Simulation summary

rev-vdW-DF2 run on α-cristobalite SiO2(101) slab bearing 4.9 single silanols (≡Si-OH) per square nanometer of surface, band of the O-C stretch of CH3 bonded to O (the 2nd highest in wavenumber of 3 such; one mode per cell) at the reacting site before the step O-Hf(OMe)3* + H2S → O-Hf(OMe)2(SH)* + MeOH (earlier: Hf(OMe)4 monomer binds at O-H and loses OMe as MeOH), A_cell = 1.6 nm² finished: average length of the stretching bonds = 1.422 Å